Simulation summary

We ran r²SCAN on tetragonal BaGaAsF (P4/nmm) and found that its DOS at EF is 0.16 per eV per atom.
We ran r²SCAN on La2Ni3PdSi4 (P-4m2) and found that its number of 4d electrons per palladium atom in filled states is 9.2, its Pd 4d-band center vs. EF (occupied states) is -4.03 eV, its number of 3p electrons per silicon atom in filled states is 2.9 and its Si 3p-band center vs. EF (occupied states) is -3.23 eV.
We ran r²SCAN+rVV10 on Ba2CeInSe5 (Cmc21) and found that its energy above hull (E_hull) is 0.0 meV/atom, its atomisation energy per atom is 4.70 eV atom⁻¹ and its volumetric mass density is 5.57 g cm⁻³.
We ran HSE06 on monoclinic C15H10CsNO4 (P21) and found that its theoretical bandgap energy is 2.86 eV.
When tetragonal Mg-Cu-Au compound MgCuAu6 (P4/mmm) is calculated with r²SCAN, the real permittivity ε′ at 633 nm is -11 and the imaginary relative permittivity (2nk) at 633 nm is 3.9.
We ran r²SCAN+U+rVV10 on monoclinic cesium titanium bromide Cs3TiBr6 (C2/c) and found that its number of 5p electrons per cesium atom in filled states is 6.0, its occupied Cs 5p band center relative to the valence band maximum is -7.54 eV, its number of 3d electrons per titanium atom in filled states is 2.4, its occupied Ti 3d band center relative to the valence band maximum is -2.03 eV, its number of 4p electrons per bromine atom in filled states is 5.6 and its occupied Br 4p band center relative to the valence band maximum is -2.10 eV.
We ran HSE06 on triclinic C30H28S2 (P-1) and found that its theoretical lowest direct bandgap is 2.86 eV and its theoretical energy gap including spin-orbit interaction is 2.75 eV.
We ran r²SCAN on orthorhombic ruthenium palladium arsenide RuPd3As2 (Ibam) and found that its average Bader charge of Ru is -0.02 e, its average Bader charge of Pd is -0.04 e and its average Bader charge of As is 0.07 e.
We ran r²SCAN on orthorhombic AgAlSbS4 (Imma) and found that its elastic tensor component C11 is 108 GPa, its elastic tensor component C12 is 43.3 GPa, its elastic tensor component C13 is 52.5 GPa, its elastic tensor component C22 is 118 GPa, its elastic tensor component C23 is 73.6 GPa and its elastic tensor component C33 is 96.3 GPa.
When tetragonal Sc-Au-In compound ScAuIn2 (I4/mmm) is calculated with r²SCAN, the unscreened free-electron (Drude) plasma energy is 4.71 eV, the lowest unscreened intraband plasma energy over electric-field directions is 3.57 eV, the lowest plasmon excitation energy is 11.63 eV, the localized surface plasmon resonance quality factor −ε1/ε2 at 633 nm is 0.56, the solar absorptance αs (opaque) is 33 % and the VLT (10 nm film) is 21 %.
When monoclinic InSbSe4 (P2/m) is calculated with r²SCAN+rVV10, the elastic tensor component C11 is 28.7 GPa, the elastic tensor component C12 is 17.7 GPa, the elastic tensor component C13 is 15.6 GPa, the elastic tensor component C22 is 98.8 GPa, the elastic tensor component C23 is 32.2 GPa and the elastic tensor component C33 is 102 GPa.
When orthorhombic potassium copper zirconium sulfide KCuZrS3 (Cmcm) is calculated with r²SCAN, the elastic tensor component C11 is 125 GPa, the elastic tensor component C12 is 19.2 GPa, the elastic tensor component C13 is 18.0 GPa, the elastic tensor component C22 is 51.1 GPa, the elastic tensor component C23 is 16.8 GPa and the elastic tensor component C33 is 149 GPa.
When orthorhombic iridium zinc boride Ir4ZnB3 (Pmmm) is calculated with r²SCAN, the Ir 5d projected DOS at the Fermi level (states/eV per Ir atom) is 0.38, the Zn 3d projected DOS at the Fermi level (states/eV per Zn atom) is 0.011 and the B 2p projected DOS at the Fermi level (states/eV per B atom) is 0.11.
We ran r²SCAN+rVV10 on trigonal CsGaAsH (P3m1) and found that its nearest-neighbour bond length d(Ga–H) is 1.61 Å, its nearest-neighbour bond length d(Ga–As) is 2.50 Å and its nearest-neighbour bond length d(Cs–H) is 2.76 Å.
We ran r²SCAN+rVV10 on VSeBr (C2/m) and found that its magnetization M is 0.67 μ_B/atom.
When cubic Nb-Zn compound NbZn7 (Fm-3m) is calculated with r²SCAN, the DOS at EF is 0.25 per eV per atom.